First-principles data

Calculations on the gas-phase reaction CoCp(chd) + NH3 → Co(NH2)(chd) + CpH (chd: 1,3-cyclohexadiene) with CCSD(T)//PBE0-D3(BJ) (remark: not checked against measurements; the saddle lies below the separated products; a large T1 diagnostic; the products need a change of spin; the barrier from the reactants' complex may be much higher) yield a ΔH‡ (298 K), one step, relative to separated reactants of 212.7 kJ/mol.
Calculations on the gas-phase reaction Ru(C2H5)Cp(CO) + Si(OH)(NH2)3 → RuH(OSi(NH2)3)(C2H5)Cp(CO) (second reactant: a molecular model of a silanol on nitride; surface modeled: silicon nitride) with r2SCAN-D4//ωB97X-D3(BJ) (remark: not checked against measurements) yield an enthalpy of activation at 298 K (singlet pathway, from separated reactants) of 61.4 kJ/mol.
With CCSD(T)//ωB97X-D3(BJ), we obtain for the metathesis reaction SiCl(CH3)3 + AlH3 → SiH(CH3)3 + AlH2Cl in the gas phase (remark: not checked against measurements) an enthalpy of activation at 298 K (singlet pathway, from separated reactants) of 12.8 kJ/mol.
With PBE0-D3(BJ)//ωB97X-D3(BJ), we obtain for the gas-phase reaction Ru(EtCp)(dmpd) + Si(OH)(NH2)3 → Ru(OSi(NH2)3)(EtCp) + Hdmpd (second reactant: a molecular model of a silanol on nitride; surface modeled: silicon nitride; Hdmpd: 2,4-dimethyl-1,3-pentadiene, dmpd: 2,4-dimethylpentadienyl) (remark: not checked against measurements; the saddle lies below the separated products; part of the path wasn't followed, so the barrier may be higher) an enthalpy of activation at 298 K (singlet pathway, from separated reactants) of 68.7 kJ/mol.
Calculations on the gas-phase reaction (CH3)2NNH2 → CH3NCH2 + NH3 with r2SCAN+rVV10//PBE0-D3(BJ) (remark: the same calculation in ωB97M-V missed its lab check on main-group barriers) yield a ΔH‡_298 (single step) of 283.6 kJ/mol.
With r2SCAN-D4//PBE0-D3(BJ), we obtain for the gas-phase reaction ZrBr4 + H2O → ZrBr3(OH) + HBr (remark: not checked against measurements; the saddle lies below the separated products; the barrier from the reactants' complex may be much higher) a ΔH‡ (298 K), one step, relative to separated reactants of 13.6 kJ/mol.
With r2SCAN-D4//ωB97X-D3(BJ), we obtain for the gas-phase proton-transfer reaction Al(C2H5)3 + CH3OH → Al(C2H5)2(CH3O) + C2H6 (remark: the same calculation in ωB97M-V missed its lab check on activation energies) an enthalpy of activation at 298 K (singlet pathway, from separated reactants) of -41.1 kJ/mol.
With PW6B95-D3(BJ)//ωB97X-D3(BJ) (ωB97X-V for some structures), we obtain for the gas-phase conversion of WOCl4 to WO(SiH3)Cl3 via silylation by SiH4 with release of HCl (remark: not checked against measurements) an enthalpy of activation at 298 K (singlet pathway, from separated reactants) of 126.1 kJ/mol.
With r2SCAN-D4//ωB97X-D3(BJ), we obtain for the metathesis reaction RuF5 + SiH2Cl2 → RuHF4 + SiHCl2F in the gas phase (remark: not checked against measurements) a transition-state enthalpy relative to the free reactants at 298 K for the quartet pathway of -57.9 kJ/mol.
With PW6B95-D3(BJ)//ωB97X-D3(BJ), we obtain for the gas-phase protolysis Ir(MeCp)(chd) + N2H4 → Ir(NH2NH)(chd) + MeCpH (MeCpH: 1-methylcyclopentadiene, chd: 1,3-cyclohexadiene) (remark: the same calculation in ωB97M-V missed its lab check on activation energies; the saddle lies below the separated products) an enthalpy of activation at 298 K (singlet pathway, from separated reactants) of 154.7 kJ/mol.
Calculations on the gas-phase reaction SiF(CH3)3 → SiF(CH2)(CH3) + CH4 with ωB97M-V//PBE0-D3(BJ) (remark: this method missed its lab check on main-group barriers) yield a ΔH‡_298 (single step) of 367.2 kJ/mol.
With CCSD(T)//PBE0-D3(BJ), we obtain for the gas-phase reaction PH2(OMe) → PH3 + HCHO (remark: not checked against measurements) a ΔH^‡(298 K), single step of 309.6 kJ/mol.
Calculations on the gas-phase reaction GaCl2(OiPr) → GaCl2(OH) + propene with ωB97M(2)//PBE0-D3(BJ) (remark: not checked against measurements) yield a ΔH^‡(298 K), single step of 240.2 kJ/mol.
Calculations on the gas-phase reaction Ni(dmap)2 + H2O → Ni(OH)(dmap) + Hdmap (dmap: 1-dimethylamino-2-propoxo) with PBE0-D3(BJ) (remark: not checked against measurements; the saddle lies below the separated products; a ground state's spin is unsure; the products need a change of spin; the barrier from the reactants' complex may be much higher) yield a ΔH‡ (298 K), one step, relative to separated reactants of 21.4 kJ/mol and a ΔS‡ (298 K, 1 bar), one step, relative to separated reactants of -150 J/(mol K).
With r2SCAN-D4//PBE0-D3(BJ), we obtain for the gas-phase reaction SiH3(iBu) → SiH2 + isobutane (remark: the same calculation in ωB97M-V missed its lab check) a ΔH^‡(298 K), single step of 270.6 kJ/mol.
Calculations on the gas-phase reaction Ti(tBu)(NMe2)3 → TiH(NMe2)3 + Me2C=CH2 with r2SCAN-D4//PBE0-D3(BJ) (remark: not checked against measurements) yield a ΔH^‡(298 K), single step of 143.7 kJ/mol.
Calculations on the gas-phase reaction Ge(NEtMe)2 → GeH(NEtMe) + MeN=CHMe with ωB97M-V//PBE0-D3(BJ) (remark: not checked against measurements) yield a ΔH^‡(298 K), single step of 152.4 kJ/mol, a Gibbs free energy of activation at 298 K and 1 bar (one step) of 149 kJ/mol, a Gibbs free energy of activation at 500 K and 1 bar (one step) of 147 kJ/mol and a Gibbs free energy of activation at 700 K and 1 bar (one step) of 145 kJ/mol.
With ωB97M-V//PBE0-D3(BJ), we obtain for the gas-phase reaction Ge(NiPr2)4 → GeH(NiPr2)3 + iPrN=CMe2 (remark: not checked against measurements) a ΔH^‡(298 K), single step of 272.9 kJ/mol, a Gibbs free energy of activation at 298 K and 1 bar (one step) of 271 kJ/mol, a Gibbs free energy of activation at 500 K and 1 bar (one step) of 271 kJ/mol and a Gibbs free energy of activation at 700 K and 1 bar (one step) of 272 kJ/mol.
With ωB97M(2)//PBE0-D3(BJ), we obtain for the gas-phase reaction B(iPr)3 → BH(iPr)2 + propene (remark: the same calculation in ωB97M-V missed its lab check) a ΔH^‡(298 K), single step of 131.6 kJ/mol.
Calculations on the gas-phase reaction Ge2H6 + H2O → GeH2(GeH3)(OH) + H2 with CCSD(T)//PBE0-D3(BJ) (remark: not checked against measurements; the barrier from the reactants' complex may be much higher) yield a ΔH‡ (298 K), one step, relative to separated reactants of 210.7 kJ/mol.
Calculations on the gas-phase ligand exchange WH2Cp2 + Al(CH3)2Cl → WHCp2Cl + AlH(CH3)2 with ωB97M-V//ωB97X-D3(BJ) (remark: not checked against measurements; the saddle lies below the separated products) yield an enthalpy of activation at 298 K (singlet pathway, from separated reactants) of 100.8 kJ/mol.
With CCSD(T)//ωB97X-D3(BJ), we obtain for the gas-phase reaction CH3CH2OH + cyclo[OSiH2OSiH2OSiH2] → CH3CH2OSiH2OSiH2OSiH2OH (second reactant: a molecular model of a siloxane ring of three Si; surface modeled: silica) (remark: not checked against measurements) an enthalpy of activation at 298 K (singlet pathway, from separated reactants) of 87.5 kJ/mol.
Calculations on the gas-phase reaction ZrF4 + H2S → ZrF3(SH) + HF with PBE0-D3(BJ) (remark: not checked against measurements; the saddle lies below the separated products; the barrier from the reactants' complex may be much higher) yield a ΔH‡ (298 K), one step, relative to separated reactants of 44.0 kJ/mol and a ΔS‡ (298 K, 1 bar), one step, relative to separated reactants of -132 J/(mol K).
Calculations on the gas-phase reaction Hf(CH3)2Cp2 + cyclo[OSiH2OSiH2] → Hf(OSiH2OSiH2CH3)(CH3)Cp2 (second reactant: a molecular model of a siloxane ring of two Si; surface modeled: silica) with PBE0-D3(BJ)//ωB97X-D3(BJ) (remark: not checked against measurements) yield an enthalpy of activation at 298 K (singlet pathway, from separated reactants) of 4.4 kJ/mol.